{"compound": "tetragonal Al2CoMn", "space_group": "P4/mmm, no. 123", "method": "DFT (r2SCAN)", "optical reflectivity R at 450 nm [%]": 47, "optical reflectivity R at 550 nm [%]": 51, "optical reflectivity R at 633 nm [%]": 48, "optical reflectivity R at 650 nm [%]": 48}
{"compound": "monoclinic Ta7Se12", "space_group": "C2/m, no. 12", "method": "r²SCAN+rVV10", "Ta 5d contribution to N(EF) in states per eV per Ta atom": 0.78, "Se 4p contribution to N(EF) in states per eV per Se atom": 0.12}